Computed values

We ran DFT (LDA) on Ba2CaZnO4 [Cmmm] and found that its ω_max(Γ) of the simulation cell is 485.8 cm^-1.
We ran DFT (LDA) on TiAu2Sn [P4/mmm] and found that its heat of formation is -0.34 eV/atom.
We ran DFT-PBEsol on GaAl3P3As [Pm] and found that its ω_max(Γ) of the simulation cell is 429.2 cm^-1.
When Co5NiAl2 [I4/mmm] is calculated with MEAM (force field), the volume per atom is 11.8 Å³ per atom.
We ran HISS on Tc2As3P5 [P1] and found that its calculated bandgap energy is 1.20 eV.
When TiMo [Fd-3m] is calculated with DFT-HSE06, the density of states N(E) averaged over approximately EF ± 0.2 eV is 1.170 states/eV per atom and the average vF is 4.923 10⁵ m/s.
We ran EAM (force field) on Ta2W3Mo [Amm2] and found that its bulk modulus is 254 GPa.
When Te2Se [P6_3mc] is calculated with HSE06+D3(BJ), the volume per atom is 27.9 Å³ per atom.
When ErCu4Zn [F-43m] (on the lattice of ScCu4Zn) is calculated with DFT-HSE06, the density of states N(E) averaged over approximately EF ± 0.2 eV is 0.370 states/eV per atom, the spin polarisation of the electronic states near the Fermi level is -0.95 % and the maximum spin magnetic moment on a single atom is 3.020 μ_B.
When HgCN2 [R-3m] is calculated with PBEsol0 (remark: without LO-TO splitting), the top zone-centre optical mode is 2033 cm^-1.
When Ir4Ga3Si [P4/mmm] is calculated with DFT-HSE06, the density of states N(E) averaged over approximately EF ± 0.2 eV is 0.219 states/eV per atom.
When MgRh2 [Fd-3m] is calculated with DFT (LDA), the density of states N(E) averaged over approximately EF ± 0.2 eV is 1.037 states/eV per atom.